Calculated properties

* AcSn₅ (P6/mmm): r²SCAN formation energy from the elements -0.26 eV per atom
* Na₄AlHfSi₂O₈(PO₄) (Cc): PBE0 formation energy from the elements -2.73 eV per atom
* Rb2Pt2Ge (I4/mmm): optB86b-vdW formation energy from the elements -0.15 eV per atom
* Ca₂MgP₂ (Cmc2₁): r²SCAN formation energy from the elements -1.25 eV per atom